| Compound | Space group | System | Theory | Remark | Result | experiment |
|---|---|---|---|---|---|---|
| MgO4SnZn | No. 74 | - | GGA-PBEsol | - | E_form -1.90 eV per atom | - |
| beta-NOTa(001) surface | - | 10.3 Å film | SCAN | - | ionization energy 7.22 eV | - |
| GeO4Ti(001) surface | No. 14 | 4.9 Å film | GGA-PBEsol | - | ionization energy 7.14 eV | - |
| CuLaOSb(100) surface | No. 129 | 4.1 Å film | r²SCAN | - | vacuum work function 4.54 eV | - |
| Ir3Mo(111) surface | No. 221 | 6.7 Å film | GGA-PBE | doubtful: it includes the strain energy of another functional's geometry | specific surface energy 2.40 J/m2 | - |
| InGa5PSb5 | Pmm2 | Si substituting for Ga (site 1 of 5), 10% Si | r2SCAN0 | - | calculated energy of the lowest unoccupied state relative to the highest occupied state 0.000 eV | - |
| dwornikite (H2NiO5S) | - | - | GGA-PBE | - | maximum spin magnetic moment on a single atom 1.637 μ_B | - |
| BeSe2Zn(11-20) surface | No. 156 | 3.9 Å film | PET-OMat-S (machine-learned potential) | - | specific surface energy 0.21 J/m2 | - |
| AlN | F-43m | - | HSE06@PBE | - | calculated energy gap 4.61 eV | band gap = 5.34 eV (zincblende) |
| bcc Fe | Im-3m | (110) surface, 5.9 Å film | LDA | doubtful: it includes the strain energy of another functional's geometry | specific surface energy 3.42 J/m2 | Fe (Im-3m): mean surface energy = 2.1 J/m² (generally measured just below the melting point) |
| HfSi4Ti | No. 22 | neutral Si on the Ti site, 36-atom cell, from the pure elements | PET-OMAD-S (machine-learned potential) | - | energy of formation 3.62 eV | - |
| InKS2(11-20) surface | No. 166 | 3.9 Å film | r²SCAN | - | average distance from each atom to its closest neighbor 2.675 Å; slab thickness between the outermost nuclei 2.412 Å; smallest interatomic separation 2.491 Å | - |
| GeSi3(100) surface | No. 31 | 3.9 Å film, hydrogen-capped | HSE06@PBE | - | ionization energy 6.00 eV | - |
| KNbO6PSr | No. 216 | neutral vacant Sr site, 40-atom cell | r²SCAN | - | average outward relaxation of the first-neighbor shell around the defect 0.025 Å; largest atomic shift in the host crystal 0.135 Å | - |
| c-elemental silicon(001) surface | - | 6.8 Å film, hydrogen-capped | GGA-PBE | - | E_vac − E_CBM 3.62 eV | - |
| AlIn6 | - | (100)-oriented slab, about 12 Å thick, with Sn for the outermost In | GGA-PBE | doubtful | density of states within about 0.2 eV of the Fermi energy 0.410 states/eV per atom | - |
| HfN2Nb | No. 59 | - | optB88-vdW | - | calculated energy gap 0.00 eV | - |
| SeSn2Te | No. 11 | - | r2SCAN+rVV10 | - | average interlayer distance d 5.981 Å | - |
| rutile tin(IV) oxide(001) surface | No. 136 | 9.7 Å film | HSE06@PBE | - | calculated energy gap 2.02 eV | SnO2 (P42/mnm): band gap = 3.6 eV (n-type) |
| MgZnO2 | Amm2 | under -0.5% of biaxial strain in the (10-10) plane | GGA-PBEsol | - | calculated largest energy gap near the Fermi level 1.154 eV; calculated energy of the lowest unoccupied state relative to the highest occupied state 1.154 eV | Mg0.5Zn0.5O (alloy): band gap = 4.5 eV (film) |
| Ge5SSe2Te2 | No. 160 | - | LAK | doubtful: it includes the strain energy of another functional's geometry | E_form 0.05 eV per atom | - |
| W3MoSTe7 | Pm | - | PBE+D3(BJ) | - | lattice constant a 6.170 Å; unit-cell edge length b 3.432 Å; cell parameter along the c axis 13.37 Å; ρ 9.233 g cm⁻³; average distance from each atom to its closest neighbor 2.677 Å; β (conventional cell) 92.25 deg | - |
| NbS4Se2W2 | No. 8 | - | PBE+D3(BJ) | - | density of states within about 0.4 eV of the Fermi energy 0.308 states/eV per atom | - |
| Zn2SeTe | R3m | In substituting for Zn (next to 1 Se and 3 Te), 1 in 14 | r²SCAN | - | lattice constant a 4.210 Å; cell parameter along the c axis 20.64 Å; mean dopant–neighbour distance over the 4 closest atoms 2.756 Å; volumetric strain based on volume per atom 3.064 % | - |